Within r2SCAN, an O atom (neighbours Ga at 1.84 Å (which has 4 O), Ga at 1.89 Å (3 O), Zn at 1.92 Å (5 O); 2.82 Å from the defect) at an O vacancy (charge +1; the missing O was bonded to 1 In and 3 Ga; nearest metals Ga at 2.0 Å, Ga at 2.3 Å, Ga at 2.4 Å, In at 2.5 Å and Ga at 3.7 Å) in amorphous InGaZnO4 (remark: not checked against measurements; a learned potential made the glass; it may ionize in a larger cell; this form is never the stable one in HSE06) is found to have an A_iso(¹⁷O) of -61.8 MHz, a ¹⁷O hyperfine coupling Axx (smallest-magnitude principal value) of -54.2 MHz, an intermediate-magnitude ¹⁷O A-tensor principal component of -54.5 MHz and an oxygen-17 principal hyperfine parameter A of largest magnitude of -76.7 MHz.

Within HISS + transition-state theory with a kT/h prefactor, oxygen vacancy near the a-HfO₂/a-InGaZnO₄ interface (5.7 Å into the amorphous HfO2 from interface 1, total charge +2, reaction: H in the O vacancy + H on a nearby anion → the vacancy + H2) (remark: one path at one site in one model; the products have a lower arrangement; not checked against measurements) is found to have a log10 of the ZPE-corrected reverse rate constant in s⁻¹ at 125 °C of 10.1 and a log10 of the ZPE-corrected reverse rate constant in s⁻¹ at 400 °C of 11.5.

Randomly distributed Pd vacancies in PdSi (Pnma, no. 62) (6.2 defects per 100 lattice sites, i.e. 12% of the Pd sublattice) was studied in r²SCAN on PBEsol geometries (remark: a cell changed shape, which a film might not allow), where its approximate Si share of the projected DOS at the Fermi level equals 31 % and its approximate Pd share of the projected DOS at the Fermi level equals 69 %.

the gas-phase dissociative ionization e⁻ + ReOBr → ReBr + O⁺ + 2 e⁻ was studied in CCSD(T)//ωB97X-D3(BJ) (remark: not checked against measurements; a large triples correction; includes a large, rough spin-orbit shift; a ground state's spin is unsure), where its thermochemical threshold at 0 K equals 20.15 eV.

Be and Sn co-doped wurtzite AlN (25% and 25% of cation sites, respectively) (zero stress, one Al₂₄Be₁₂Sn₁₂N₄₈ special quasirandom structure (SQS), single-domain) was studied in PBEsol (remark: not checked against measurements), where its piezoelectric coefficient e33 equals 1.63 C/m2, its piezoelectric coefficient e31 equals -0.62 C/m2, its piezoelectric coefficient e15 equals -0.29 C/m2 and its e31,eff of a substrate-clamped thin film equals -1.17 C/m2.

the reaction of [RuF(OH)(H₂O)₄]²⁺ with HF in water to give [RuF₂(H₂O)₄]²⁺ and H₂O was studied in ωB97M-V/SMD//B3LYP-D4 with no outer waters (remark: not checked against measurements, and ωB97M-V/SMD's mean absolute error on binding constants is 8.1 log units), where its log_10 K (25 °C) equals 0.6 and its standard free energy of reaction (ΔG°_r, 25 °C) equals -3.3 kJ/mol.

the gas-phase reaction GaCl2(OCH2CF3) → GaCl2 + OCH2CF3 was studied in PBE0-D3(BJ) (remark: not checked against measurements), where its reaction enthalpy for bond cleavage at 298 K equals 345.0 kJ/mol and its reaction entropy ΔSr (298 K, 1 bar) equals 186 J/(mol K).

Within RPBE//rev-vdW-DF2, Ta(CH₃O)₄ on Si-terminated TaSi₂(101̄2) (remark: the same calculation in rev-vdW-DF2 missed its lab check) is found to have an E_f (vs. Ta(s), CH₄(g), H₂O(g), H₂(g)) of 2.00 eV.

An O atom (bonded to 2 In and 2 Ga at 1.91 to 2.28 Å) in amorphous In-Ga mixed oxide with a molar In-to-Ga ratio of 1:2 (sample 2, generated by quenching, no defect introduced) was studied in HSE06 on r²SCAN geometries (remark: such values missed their lab check; a learned potential made the glass), where its C_Q(¹⁷O) equals 2.49 MHz.

Within r²SCAN+rVV10, atomic F adsorbed on bare rutile GeO2(110) (coverage 0.93 per nm²) (remark: a self-trapped state could be lower; the gap nearly closes, so it's sensitive to the cell and method) is found to have a surface preparation energy (distortion to the adsorption geometry) of 1.22 eV, an interaction energy of the deformed adsorbate and surface of -3.63 eV, a change in nonlocal dispersion energy on adsorption of -0.10 eV, a ΔE_ZPE on adsorption of 0.07 eV and a highest harmonic wavenumber of the adsorbate of 691 cm^-1.

Within LAK ΔSCF on r²SCAN geometries, a Ga atom (neighbours O at 1.83, 1.86 and 1.89 Å; H at 1.58 Å; nearest metal Zn at 2.98 Å; 1.58 Å from the defect) at an O vacancy holding one H (charge -1; as H on metal; the missing O was bonded to 2 Ga and 1 Zn; nearest metals Ga at 1.9 Å, Zn at 1.9 Å, Ga at 2.4 Å, Zn at 3.2 Å and Ga at 3.3 Å) in amorphous Ga-Zn mixed oxide with a molar Ga-to-Zn ratio of 1:1 (remark: not checked against measurements; a learned potential made the glass; metals trap two of the electrons, and in HSE06 such forms are almost never as stable as charge +1; without the cell's charged background, about 0.2 eV higher per unit of positive charge) is found to have a Ga 2p core-level binding energy shift relative to the Ga average in the defect-free film of -0.24 eV.

Within optB88-vdW//r²SCAN+rVV10, the reaction O-H* + HfCp2Cl2 → O-Hf(C5H5)Cl2* + CpH (HfCp2Cl2 = dichlorobis(cyclopentadienyl)hafnium) at a full inhibitor layer of (dimethylamino)trimethylsilane (bound by SiMe3(NMe2) + H* → SiC3H9* + C2H7N; 2.8 per nm²) on a-SiO₂ with an OH site density of 4.1 sites/nm² (simulation cell cross-section 1.45 nm²) (remark: not checked against measurements; a spectator ligand has slipped on or left its metal; one patch of a glass that a learned potential made; the slab has a lower form) is found to have an E(adsorbed products) − E(separated reactants) of 2.59 eV.

Within transition-state theory on rev-vdW-DF2//r²SCAN+rVV10, the reaction N-H* + RuCpEt(CO)2 → N-RuEt(CO)2* + CpH (RuCpEt(CO)2 = dicarbonyl(cyclopentadienyl)(ethyl)ruthenium) at a full inhibitor layer of acetic acid (bound by AcOH + NH2* → C2H3O2* + NH3; 4.3 per nm²), less one molecule per cell, on a-Si₃N₄ surface bearing 4.3 NH₂ groups and 4.3 NH groups per nm² (10 Pa gas pressure, 1.16 nm² cell) (remark: not checked against measurements; its edge-sharing tetrahedra may be unusually reactive; one patch of a glass that a learned potential made; the slab has a lower form; with estimated vibrations) is found to have a lg(k/s⁻¹) for the reaction starting from the adsorbed state, 250 °C of -10.4.

Within r²SCAN+rVV10, monoclinic (P21/c) HfO2 with Si on 6.25% of the cation sites, with the dopants filling adjacent cation planes in turn, normal to the polar phase's c axis (stress-free, Hf30Si2O64 cell) (remark: not checked against measurements) is found to have a VRH bulk modulus of 201 GPa and a shear modulus G (VRH) of 91 GPa.

interstitial O near the interface of amorphous SiO2 on amorphous InGaZnO4 (3.0 Å into the amorphous InGaZnO4 from interface 2, bonded to 1 In + 1 O at charge +1, bonded to 3 In at charge -2, Fermi level at the VBM of amorphous InGaZnO4, against O2 molecules) was studied in HSE06 (remark: one site in one model; includes a wider rearrangement of the stack; not checked against measurements), where its formation energy (q = +1) equals -0.95 eV and its formation energy (q = 0) equals 0.51 eV.

Zn and Ta co-doped wurtzite GaN (16.7% and 8.33% of cation sites, respectively) (zero stress, one Ga₃₆Zn₈Ta₄N₄₈ SQS supercell, coherent switching path through the planar layered-hexagonal structure) was studied in r²SCAN+rVV10 (remark: not checked against measurements), where its switching barrier Eb equals 372.1 meV per formula unit, its end-point energy difference of the switching path (final minus initial) at fixed dopant arrangement equals 1.5 meV per formula unit and its spontaneous polarization Ps (half the switched charge along c) equals 131.4 μC/cm2.